Compound	Symmetry	Case	measured	Theory	Remark	Result
ZrNbPd12Sb2	I4/mmm	-	-	PET-OMat-S (machine-learned potential)	-	enthalpy of formation -0.47 eV per atom
VTe2	P63mc	-	-	r2SCAN+rVV10	-	magnetic moment 0.43 μB/atom
BaLuTe2Br	P4/mmm	-	-	LDA	-	frequency of the lowest Γ-point optical mode (negative values denote imaginary frequencies) -38.37 cm^-1
BaSrLaBiO6	Cm	-	-	PBEsol	-	enthalpy of formation -2.48 eV per atom
CdSnAs2	Ama2	+1.5% biaxial strain in the (001) plane	-	PBEsol	-	mean atomic volume 28.4 Å3/atom
FeIr3	Pm-3m	on the lattice of UIr3	-	LDA	-	ΘD (elastic) 314.9 K
anatase TiO2	I41/amd	+1% biaxial strain in the (001) plane	unstrained TiO2 (anatase, I41/amd): electronic permittivity 6.25 (single crystal, from square of refractive index), refractive index 2.554 (at 589 nm), size of the birefringence 0.073 (at 589 nm)	PBEsol	-	frequency of the lowest Γ-point optical mode (negative values denote imaginary frequencies) 121.3 cm^-1; mean electronic dielectric constant ε∞ 6.754; orientationally averaged refractive index in the long-wavelength limit 2.599; optical anisotropy Δn (ne − no) -0.103
Y4RuNi3	I4/mmm	I4/mmm order with 42% unlike pairs	-	HSE06	doubtful: it includes the strain energy of another functional's geometry	energy relative to the P4/mmm ordering 13.66 meV atom⁻¹
In2Al5As4Sb3	R3m	-	-	PBEsol	-	enthalpy of formation -0.21 eV per atom
VCo7	P-6m2	-	-	PBEsol	doubtful	elastic stiffness constant C13 133.4 GPa; elastic stiffness constant C33 476.0 GPa; elastic stiffness constant C44 113.6 GPa; maximum local spin moment 1.489 Bohr magnetons; Poisson's ratio νH in the Hill approximation 0.283; longitudinal acoustic velocity (polycrystalline average) 6.680 km/s
NiNa2CuO4	P2/m	-	-	r2SCAN	doubtful: two programs disagree under PBEsol	magnetic moment 0.36 μB/atom
MgSbAlTe4	I-4	-	-	r2SCAN	doubtful: the cell is unstable against strain in DFT	elastic stiffness constant C11 35.48 GPa; elastic stiffness constant C12 23.61 GPa; elastic stiffness constant C13 16.59 GPa; elastic stiffness constant C33 28.60 GPa; elastic stiffness constant C44 -8.86 GPa